cubic Y2O3 (Ia-3), S migration by the vacancy mechanism, path: the lowest for long-range travel, on O's site, paired with a vacancy of O, charge +2 by hybrid DFT (HSE06) (remark: a rival form or path lies close; not checked against measurements) -> lowest principal value of the elastic dipole difference, saddle point minus orientation-averaged ground state (positive = expansive) -10.1 eV, middle eigenvalue of ΔP = P_saddle − ⟨P_ground state⟩, with ⟨ ⟩ the average over orientations (positive for lattice expansion) 7.4 eV, max. principal value of the migration dipole tensor, transition state minus orientational average of the ground state (> 0 for expansion) 11.1 eV
alpha-quartz germanium dioxide, Cr interstitial migration, path: the lowest for long-range travel along one line, charge +3 by hybrid DFT (HSE06) (remark: a rival form or path lies close; the supercell may bias an open shell's anisotropy; not checked against measurements) -> lowest principal value of the elastic dipole difference, saddle point minus orientation-averaged ground state (positive = expansive) 1.4 eV, middle eigenvalue of ΔP = P_saddle − ⟨P_ground state⟩, with ⟨ ⟩ the average over orientations (positive for lattice expansion) 2.2 eV, max. principal value of the migration dipole tensor, transition state minus orientational average of the ground state (> 0 for expansion) 3.1 eV
cubic Sc2O3 (Ia-3), Cu migration by the interstitial mechanism, path: the lowest for long-range travel, charge +2 by DFT (r2SCAN) (remark: a rival form or path lies close; the supercell may bias an open shell's anisotropy; not checked against measurements) -> lowest principal value of the elastic dipole difference, saddle point minus orientation-averaged ground state (positive = expansive) -5.1 eV, middle eigenvalue of ΔP = P_saddle − ⟨P_ground state⟩, with ⟨ ⟩ the average over orientations (positive for lattice expansion) 3.9 eV, max. principal value of the migration dipole tensor, transition state minus orientational average of the ground state (> 0 for expansion) 7.7 eV
boron nitride (F-43m), Fe interstitial migration, path: the lowest for long-range travel, charge 0 by DFT (r2SCAN) (remark: a rival form or path lies close; not checked against measurements) -> lowest principal value of the elastic dipole difference, saddle point minus orientation-averaged ground state (positive = expansive) -23.0 eV, middle eigenvalue of ΔP = P_saddle − ⟨P_ground state⟩, with ⟨ ⟩ the average over orientations (positive for lattice expansion) 8.3 eV, max. principal value of the migration dipole tensor, transition state minus orientational average of the ground state (> 0 for expansion) 22.5 eV
alpha-aluminum, vacancy-assisted diffusion of substitutional Au on Al sites, path: the lowest for long-range travel by RPBE (remark: a rival form or path lies close; the same calculation in PBEsol missed its lab check) -> lowest principal value of the elastic dipole difference, saddle point minus orientation-averaged ground state (positive = expansive) 0.0 eV, middle eigenvalue of ΔP = P_saddle − ⟨P_ground state⟩, with ⟨ ⟩ the average over orientations (positive for lattice expansion) 1.3 eV, max. principal value of the migration dipole tensor, transition state minus orientational average of the ground state (> 0 for expansion) 4.3 eV
alpha-beryllium oxide, Na interstitial migration, path: the lowest for long-range travel within one plane, charge +1 by DFT (r2SCAN) (remark: not checked against measurements) -> lowest principal value of the elastic dipole difference, saddle point minus orientation-averaged ground state (positive = expansive) -3.5 eV, middle eigenvalue of ΔP = P_saddle − ⟨P_ground state⟩, with ⟨ ⟩ the average over orientations (positive for lattice expansion) -3.5 eV, max. principal value of the migration dipole tensor, transition state minus orientational average of the ground state (> 0 for expansion) 8.0 eV
hexagonal lanthanum oxide (P-3m1), Br interstitial migration, path: the lowest for long-range travel within one plane, charge +1 by DFT (r2SCAN) (remark: not checked against measurements) -> lowest principal value of the elastic dipole difference, saddle point minus orientation-averaged ground state (positive = expansive) -10.0 eV, middle eigenvalue of ΔP = P_saddle − ⟨P_ground state⟩, with ⟨ ⟩ the average over orientations (positive for lattice expansion) -4.7 eV, max. principal value of the migration dipole tensor, transition state minus orientational average of the ground state (> 0 for expansion) 1.5 eV
c-boron arsenide, vacancy-assisted diffusion of substitutional Zr on B sites, path: the lowest for long-range travel, charge -2 by hybrid DFT (HSE06) (remark: a rival form or path lies close; not checked against measurements) -> lowest principal value of the elastic dipole difference, saddle point minus orientation-averaged ground state (positive = expansive) -19.6 eV, middle eigenvalue of ΔP = P_saddle − ⟨P_ground state⟩, with ⟨ ⟩ the average over orientations (positive for lattice expansion) -0.1 eV, max. principal value of the migration dipole tensor, transition state minus orientational average of the ground state (> 0 for expansion) 17.6 eV